SiO2 on the polar faces of GaN, O atom (bonded to 1 Si at 1.59 Å and 1 Ga at 1.79 Å with an angle of 121°; 3.0 Å from the defect's centre; 1.3 Å into the amorphous SiO2 from the interface at the N face (000-1) of GaN) at an N dangling bond (backed by three Ga) with O in place of the N (charge 0; 1.0 Å into the GaN from the interface at the N face (000-1) of GaN) in a stack by PBEsol ΔSCF on HSE06 geometries (remark: atoms' shifts narrowly missed their lab check; one small model of the interface) -> O 1s binding energy shift with respect to the same atom without the defect -0.13 eV, initial-state part of the defect-induced O 1s BE shift (same atom, with vs. without the defect) -0.16 eV, final-state contribution to the O 1s core-level shift relative to the same atom without the defect 0.03 eV
hydroxylated hexagonal La2O3(0001) surface at a coverage of 10.0 OH nm⁻², surface O atom (bonded to H and 2 La, and to Zr of the adsorbate; level with the adsorbate-free surface's top heavy atom) beside the adsorbed product of the step O-H* + O-Zr(NEtMe)3* → (O)2Zr(NEtMe)2* + HNEtMe (earlier: Zr(NEtMe)4 binds at O-H and loses NEtMe as HNEtMe), coverage 0.83 per nm² by HSE06 ΔSCF on r²SCAN+rVV10 geometries (remark: its lab check passed, but had no case like this; one of several forms of this termination; the surface is metastable, as it has a lower form; the substrate's O line converged slowly; the product may have lower forms; a little less sure, as it converged slowly) -> O 1s binding energy shift relative to the substrate peak 2.78 eV
amorphous In-Ga oxide (In:Ga = 1:5), O atom (of a hydroxyl; neighbours Ga at 2.02 Å (which has 5 O), Ga at 2.03 Å (5 O); H at 0.973 Å; 0.97 Å from the defect) at interstitial H (charge -1; as a hydroxyl; nearest metals Ga at 2.3 Å, Ga at 2.5 Å, Ga at 2.6 Å, Ga at 2.7 Å and Ga at 2.9 Å) by LAK ΔSCF on r²SCAN geometries (remark: a learned potential made the glass; metals trap two of the electrons, and in HSE06 such forms are almost never as stable as charge +1; includes a lasting rearrangement of the glass; without the cell's charged background, about 0.2 eV higher per unit of positive charge) -> oxygen 1s core-level binding energy minus its mean value in the film without defects 0.66 eV
(0001)-oriented wurtzite-phase ZnO, surface-hydroxylated to 5.6 bridging OH groups/nm², O atom (in CHO2; bonded to C, and to Zn of the surface; one of 2 alike) of the adsorbed product of the step OH* + HCOOH → O2CH* + H2O, coverage 0.92 per nm² by HSE06 ΔSCF on r²SCAN+rVV10 geometries (remark: not checked against measurements; the slab has an unscreened polarization field; the product may have lower forms) -> O 1s binding energy minus that of O bonded to C in gaseous HCOOH -3.30 eV
amorphous In-Zn oxide (In:Zn = 5:1), O atom (of a hydroxyl; neighbours Zn at 2.07 Å (which has 4 O), In at 2.14 Å (5 O); H at 0.994 Å; 0.99 Å from the defect) at interstitial H (charge -1; as a hydroxyl; nearest metals Zn at 2.5 Å, In at 2.6 Å, In at 2.9 Å, In at 2.9 Å and In at 3.0 Å) by r²SCAN ΔSCF (remark: a learned potential made the glass; it may ionize in a larger cell; metals trap two of the electrons, and in HSE06 such forms are almost never as stable as charge +1; without the cell's charged background, about 0.2 eV higher per unit of positive charge) -> oxygen 1s core-level binding energy minus its mean value in the film without defects 0.88 eV
amorphous SiO2 on amorphous InGaZnO4 (model 2), O atom (bonded to 1 H at 0.97 Å, 2 Zn at 2.00 to 2.10 Å and 1 In at 2.24 Å; bonded to the added H; 2.6 Å into the amorphous InGaZnO4 from the interface) at an O vacancy with added H and F (charge +2; 0.9 Å into the amorphous InGaZnO4 from the interface) in a stack by HSE06 ΔSCF (remark: atoms' shifts narrowly missed their lab check; one small model of the interface) -> O 1s binding energy shift relative to the average inside the defect-free amorphous InGaZnO4 2.69 eV
a-In–Ga–Zn–O with cation ratio In:Ga:Zn = 1:1:2, O atom (of a hydroxyl; neighbours Zn at 1.98 Å (which has 4 O), In at 2.24 Å (6 O), In at 2.39 Å (6 O); H at 0.968 Å; 0.97 Å from the defect) at interstitial H (charge -1; as a hydroxyl; nearest metals Zn at 2.4 Å, In at 2.6 Å, In at 2.7 Å, Ga at 2.9 Å and Zn at 2.9 Å) by LAK ΔSCF on r²SCAN geometries (remark: a learned potential made the glass; it may ionize in a larger cell; metals trap two of the electrons, and in HSE06 such forms are almost never as stable as charge +1; includes a lasting rearrangement of the glass; without the cell's charged background, about 0.2 eV higher per unit of positive charge) -> oxygen 1s core-level binding energy minus its mean value in the film without defects 1.68 eV
bare β-Si3N4(10-10), O atom (bonded to C, and to Si of the surface) of intact adsorbed acetic acid, coverage 0.76 per nm² by PBEsol ΔSCF on r²SCAN+rVV10 geometries (remark: not checked against measurements; at best metastable, as a reacted form is lower; a bond of the surface opens) -> O 1s binding energy minus that of O bonded to C in gaseous AcOH -1.25 eV
amorphous In-Zn-O with In:Zn = 1:2, O atom (neighbours Zn at 1.95 Å (which has 4 O), Zn at 2.00 Å (4 O), In at 2.10 Å (5 O), Zn at 2.45 Å (3 O); 3.34 Å from the defect) at an O vacancy (charge 0; the missing O was bonded to 1 In and 2 Zn; nearest metals Zn at 1.6 Å, Zn at 1.6 Å, In at 1.9 Å, Zn at 3.3 Å and Zn at 3.4 Å) by r²SCAN ΔSCF (remark: not checked against measurements; a learned potential made the glass) -> oxygen 1s core-level binding energy minus its mean value in the film without defects 0.14 eV
amorphous Ga-Zn-O with Ga:Zn = 5:1, O atom (of a hydroxyl; neighbours Ga at 1.86 Å (which has 5 O), Ga at 1.94 Å (5 O); H at 0.997 Å; 1.0 Å from the defect) at interstitial H (charge +1; as a hydroxyl; nearest metals Ga at 2.3 Å, Ga at 2.3 Å, Ga at 2.5 Å, Ga at 3.3 Å and Ga at 3.3 Å) by HSE06 ΔSCF on r²SCAN geometries (remark: a learned potential made the glass; without the cell's charged background, about 0.2 eV higher per unit of positive charge) -> oxygen 1s core-level binding energy minus its mean value in the film without defects 1.15 eV
bare monoclinic-phase HfO2 (-111) substrate, O atom (bonded to C and Si) of intact adsorbed Si(OEt)4, coverage 0.76 per nm² by HSE06 ΔSCF on r²SCAN+rVV10 geometries (remark: not checked against measurements) -> O 1s XPS chemical shift with respect to gaseous tetraethyl orthosilicate (O bonded to C and Si) -0.21 eV
amorphous Ga-Zn-O with Ga:Zn = 1:5, hydroxyl's O at interstitial H (charge +1) by LAK ΔSCF on r²SCAN geometries (remark: a learned potential made the glass; without the cell's charged background, about 0.2 eV higher per unit of positive charge; some sites include a lasting rearrangement of the glass) -> mean O 1s core-level binding-energy shift over 28 sites (relative to the O mean in the defect-free film) 1.61 eV, O 1s BE shift vs. the defect-free film's O mean (lowest of 28 sites) 0.62 eV, O 1s chemical shift with respect to the average O 1s binding energy in the defect-free film, highest of 28 sites 2.40 eV, chemical shift of the O 1s binding energy with respect to its average in the defect-free film, averaged over the 5 O atoms bound to 1 Ga and 2 Zn 2.14 eV, average O 1s chemical shift for oxygen bonded to 3 Zn (19 sites, relative to the mean oxygen binding energy in the defect-free film) 1.54 eV
Pt(111), with a quarter layer of O in fcc hollows (2×2), O atom (in C8H10O2Ru; bonded to C; the lower in binding energy of 2 such) of the adsorbed product of the step Ru(dmbd)(CO)3 → Ru(dmbd)(CO)2* + CO* (dmbd = 2,3-dimethylbutadiene), coverage 0.94 per nm² by RPBE ΔSCF on r²SCAN+rVV10 geometries (remark: not checked against measurements; the program warned about the relaxation's electronic state; the product may have lower forms) -> ΔE_B(O 1s) with Φ of the adsorbate-free surface added, referenced to the O site bonded to C in gaseous Ru(2,3-dimethylbutadiene)(CO)3 -2.42 eV
a-In–Ga–Zn–O with cation ratio In:Ga:Zn = 4:2:3, O atom (neighbours Ga at 1.79 Å (which has 4 O), Zn at 1.90 Å (4 O), Zn at 1.90 Å (4 O); 3.62 Å from the defect) at an O vacancy holding one H (charge -1; as H on metal; the missing O was bonded to 1 In, 1 Ga and 1 Zn; nearest metals Ga at 1.8 Å, Zn at 2.5 Å, In at 2.6 Å, Zn at 3.0 Å and In at 3.5 Å) by HSE06 ΔSCF on r²SCAN geometries (remark: not checked against measurements; a learned potential made the glass; it may ionize in a larger cell; metals trap two of the electrons, and in HSE06 such forms are almost never as stable as charge +1; without the cell's charged background, about 0.2 eV higher per unit of positive charge) -> oxygen 1s core-level binding energy minus its mean value in the film without defects -0.51 eV
amorphous In-Zn oxide (In:Zn = 1:1), O atom (neighbours Zn at 1.99 Å (which has 4 O), Zn at 2.01 Å (3 O), In at 2.10 Å (4 O), Zn at 2.32 Å (4 O); 2.94 Å from the defect) at interstitial H (charge -1; as H on metal; nearest metals Zn at 1.6 Å, In at 2.0 Å, In at 2.7 Å, Zn at 2.7 Å and Zn at 2.8 Å) by LAK ΔSCF on r²SCAN geometries (remark: not checked against measurements; a learned potential made the glass; usually not the lowest form at this charge; includes a lasting rearrangement of the glass; without the cell's charged background, about 0.2 eV higher per unit of positive charge) -> oxygen 1s core-level binding energy minus its mean value in the film without defects 0.17 eV
hydroxylated alpha-phase Al2O3 (0001) with 15.3 × 10¹⁴ bridging OH groups per cm², O atom (in a molecule with no bond to the surface; bonded to H and O; accepting an H bond from O) of intact adsorbed H2O2, coverage 0.73 per nm² by PBEsol ΔSCF on r²SCAN+rVV10 geometries (remark: not checked against measurements; less sure, as electrons probably drifted into a level that the hole pulls down) -> chemical shift ΔE_b of the O 1s photoelectron line, referred to O attached to H and a second O in gas-phase H2O2 -1.92 eV
a-In–Ga–Zn–O with cation ratio In:Ga:Zn = 3:2:1, O atom (neighbours Ga at 1.84 Å (which has 5 O), In at 2.03 Å (5 O), In at 2.15 Å (6 O)), defect-free, quenched sample 4 by HSE06 ΔSCF on r²SCAN geometries (remark: not checked against measurements; a learned potential made the glass) -> oxygen 1s core-level binding energy minus its mean value in the film without defects -0.14 eV
hydroxylated anatase TiO2 (001) facet with 4.7 singly coordinated OH groups per nm², O atom (in Cl2HOTi; bonded to H and Ti, and to Ti of the surface) of the adsorbed product of the step O-TiCl3* + H2O → O-TiCl2(OH)* + HCl (earlier: TiCl4 binds at O-H and loses Cl as HCl), coverage 0.78 per nm² by HSE06 ΔSCF on r²SCAN+rVV10 geometries (remark: its lab check passed, but had no case like this; the real surface's full reconstruction is left out; the product may have lower forms) -> O 1s binding energy shift relative to the substrate peak 1.70 eV
TiN(111)/o-Hf0.5Zr0.5O2/TiN(111) heterostructure with extra O at an areal density of 5.6 nm⁻², O atom (bonded to 1 Ti at 1.91 Å and 2 Zr at 2.01 to 2.13 Å; 2.5 Å from the defect's centre; 1.9 Å into the orthorhombic Hf0.5Zr0.5O2 from the electrode's outer plane that the polarization points away from) at interstitial O (1.5 Å into the orthorhombic Hf0.5Zr0.5O2 from the electrode's outer plane that the polarization points away from) in a stack by PBEsol ΔSCF on r²SCAN geometries (remark: atoms' shifts narrowly missed their lab check; one small model of the interface; the oxide has a head-to-head domain wall; includes a wider rearrangement of the stack; atoms move off their sites) -> O 1s binding energy shift with respect to the same atom without the defect -0.84 eV, initial-state part of the defect-induced O 1s BE shift (same atom, with vs. without the defect) -1.06 eV, final-state contribution to the O 1s core-level shift relative to the same atom without the defect 0.22 eV
amorphous In-Zn-O with In:Zn = 1:3, O atom (of a hydroxyl; neighbours Zn at 2.00 Å (which has 4 O), Zn at 2.01 Å (4 O), Zn at 2.07 Å (5 O); H at 0.968 Å; 0.97 Å from the defect) at an O vacancy holding two H (charge +2; as one H on metal and a hydroxyl; the missing O was bonded to 3 In and 1 Zn; nearest metals Zn at 1.7 Å, In at 2.0 Å, In at 2.6 Å, In at 3.0 Å and In at 3.6 Å) by HSE06 ΔSCF on r²SCAN geometries (remark: a learned potential made the glass; without the cell's charged background, about 0.2 eV higher per unit of positive charge) -> oxygen 1s core-level binding energy minus its mean value in the film without defects 2.19 eV
a-InGaZnO4 (cooling rate 270 K/ps), O atom (of a hydroxyl; neighbours Ga at 1.85 Å (which has 4 O), Zn at 2.00 Å (4 O); H at 0.974 Å; 0.97 Å from the defect) at interstitial H (charge +1; as a hydroxyl; nearest metals Ga at 2.4 Å, Zn at 2.5 Å, Ga at 3.2 Å, Ga at 3.3 Å and In at 3.4 Å) by HSE06 ΔSCF on r²SCAN geometries (remark: a learned potential made the glass; without the cell's charged background, about 0.2 eV higher per unit of positive charge) -> oxygen 1s core-level binding energy minus its mean value in the film without defects 2.12 eV
amorphous-phase In2O3, O atom (neighbours In at 2.14 Å (which has 5 O), In at 2.15 Å (6 O), In at 2.21 Å (5 O), In at 2.38 Å (6 O); 2.42 Å from the defect) at an O vacancy (charge 0; the missing O was bonded to 4 In; nearest metals In at 2.0 Å, In at 2.2 Å, In at 2.5 Å, In at 2.5 Å and In at 3.4 Å) by HSE06 ΔSCF on r²SCAN geometries (remark: not checked against measurements; a learned potential made the glass; it may ionize in a larger cell) -> oxygen 1s core-level binding energy minus its mean value in the film without defects -0.33 eV
a-In–Ga–Zn–O with cation ratio In:Ga:Zn = 2:1:2, O atom (neighbours Ga at 1.89 Å (which has 5 O), Zn at 1.90 Å (4 O), Zn at 1.91 Å (5 O); 3.95 Å from the defect) at an O vacancy (charge 0; the missing O was bonded to 1 In and 3 Zn; nearest metals Zn at 1.5 Å, In at 1.9 Å, Zn at 2.3 Å, Zn at 2.5 Å and Zn at 3.7 Å) by HSE06 ΔSCF on r²SCAN geometries (remark: not checked against measurements; a learned potential made the glass) -> oxygen 1s core-level binding energy minus its mean value in the film without defects -0.48 eV
Al2O3/Al0.25Ga0.75N(0001) interface, O atom (bonded to 2 Al at 1.76 to 1.79 Å and 1 Ga at 2.06 Å; 2.5 Å from the defect's centre; 1.1 Å into the amorphous Al2O3 from the interface at the Ga face (0001) of Al0.25Ga0.75N) at an O vacancy (charge +2; 3.0 Å into the amorphous Al2O3 from the interface at the Ga face (0001) of Al0.25Ga0.75N) in a stack by HSE06 ΔSCF (remark: atoms' shifts narrowly missed their lab check; one small model of the interface; the glass has partly ordered) -> O 1s binding energy shift with respect to the same atom without the defect 1.58 eV
amorphous ZrO2 on amorphous Al2O3, O atom (bonded to 4 Zr at 2.18 to 2.44 Å; 4.6 Å from the defect's centre; 5.4 Å into the amorphous ZrO2 from the other interface) at an O vacancy (charge +1; spin moment 1 μB; 5.6 Å into the amorphous ZrO2 from the interface) in a stack by PBEsol ΔSCF on HSE06 geometries (remark: atoms' shifts narrowly missed their lab check; one small model of the interface; the mean of any spin-split line; includes a wider rearrangement of the stack) -> O 1s binding energy shift with respect to the same atom without the defect 0.09 eV
a-In–Ga–Zn–O with cation ratio In:Ga:Zn = 5:1:3, O atom (neighbours Zn at 2.02 Å (which has 4 O), In at 2.04 Å (4 O), Zn at 2.13 Å (4 O), In at 2.23 Å (6 O); 2.51 Å from the defect) at an O vacancy (charge +2; the missing O was bonded to 2 In and 2 Zn; nearest metals In at 2.1 Å, Zn at 2.2 Å, In at 2.6 Å, Zn at 2.8 Å and In at 3.4 Å) by HSE06 ΔSCF on r²SCAN geometries (remark: not checked against measurements; a learned potential made the glass; without the cell's charged background, about 0.2 eV higher per unit of positive charge) -> oxygen 1s core-level binding energy minus its mean value in the film without defects 0.72 eV
ordered Hf0.5Zr0.5O2 (Pc, monoclinic), La–N defect pair (LaHf–NO), polar orthorhombic phase, Hf and Zr in alternate (001) planes, charge 0, on the O site with 2 Hf at 2.12 to 2.24 Å and 2 Zr at 2.15 to 2.26 Å, atom: O with 2 Zr at 2.12 to 2.25 Å, 1 Hf at 2.16 Å and 1 La at 2.44 Å, 2.4 Å from the defect by r²SCAN ΔSCF (remark: such values missed their lab check) -> oxygen 1s core-electron binding energy minus its value at the same site in the defect-free lattice -0.37 eV, O 1s core-level binding energy shift relative to the average over O sites in the perfect crystal -0.15 eV, initial-state O 1s binding-energy shift with respect to the corresponding site in the pristine crystal -0.30 eV, final-state term of the O 1s CLS (referenced to the equivalent site in the defect-free bulk) -0.07 eV
TiN(001)/m-HfO2(010)/TiN(001) stack with 7.5 extra O atoms per nm², O atom (bonded to 3 Hf at 2.03 to 2.08 Å; 0.2 Å from the defect's centre; 4.2 Å into the monoclinic HfO2(010) from the electrode's outer plane) at an O vacancy (4.1 Å into the monoclinic HfO2(010) from the electrode's outer plane) in a stack by r²SCAN ΔSCF (remark: atoms' shifts narrowly missed their lab check; one small model of the interface; includes a wider rearrangement of the stack; atoms move off their sites; the defect has rebonded away from its first site; a lower structure may be missing) -> O 1s binding energy shift with respect to the same atom without the defect 0.83 eV
amorphous In-Ga-Zn oxide (In:Ga:Zn = 1:2:1), O atom (neighbours Ga at 1.86 Å (which has 4 O), Zn at 1.96 Å (4 O), Ga at 2.02 Å (5 O), In at 2.46 Å (5 O); 2.75 Å from the defect) at an O vacancy holding one H (charge -1; as H on metal; the missing O was bonded to 1 In and 2 Ga; nearest metals Ga at 1.9 Å, In at 2.0 Å, Ga at 2.5 Å, Zn at 2.7 Å and In at 3.1 Å) by r²SCAN ΔSCF (remark: not checked against measurements; a learned potential made the glass; metals trap two of the electrons, and in HSE06 such forms are almost never as stable as charge +1; includes a lasting rearrangement of the glass; without the cell's charged background, about 0.2 eV higher per unit of positive charge) -> oxygen 1s core-level binding energy minus its mean value in the film without defects 0.08 eV
nitrided SiO2 on 4H-SiC(11-20), O atom (bonded to 2 Si at 1.64 Å with an angle of 123°; 5.8 Å from the defect's centre; 3.8 Å into the amorphous SiO2 from the other interface) at interstitial H (charge +1; 3.1 Å into the amorphous SiO2 from the interface) in a stack by r²SCAN ΔSCF on HSE06 geometries (remark: atoms' shifts narrowly missed their lab check; one small model of the interface) -> O 1s binding energy shift with respect to the same atom without the defect 0.47 eV
HfO2/Si(001) stack, O atom (bonded to 3 Hf at 2.08 to 2.12 Å; 3.1 Å from the defect's centre; 2.4 Å into the amorphous HfO2 from the interface) at a Si dangling bond (backed by three Si) with added F (charge 0; 0.1 Å into the amorphous HfO2 from the interface) in a stack by PBEsol ΔSCF on HSE06 geometries (remark: atoms' shifts narrowly missed their lab check; one small model of the interface) -> O 1s binding energy shift relative to the average inside the defect-free amorphous HfO2 -0.13 eV, initial-state term of the O 1s XPS chemical shift, measured from the mean peak position within the amorphous HfO2 layer of the model without the defect -0.05 eV, final-state shift ΔE_FS(O 1s) vs. the mean line inside a-HfO2 without the defect -0.08 eV
Al2O3 on cation-terminated In0.5Ga0.5As(001), O atom (bonded to 3 Al at 1.79 to 1.89 Å; 2.8 Å from the defect's centre; 2.6 Å into the amorphous Al2O3 from the interface) at an O vacancy (charge 0; 0.8 Å into the amorphous Al2O3 from the interface) in a stack by HSE06 ΔSCF (remark: atoms' shifts narrowly missed their lab check; one small model of the interface; the alloy is an ordered stand-in; atoms move off their sites) -> O 1s binding energy shift relative to the average inside the defect-free amorphous Al2O3 0.18 eV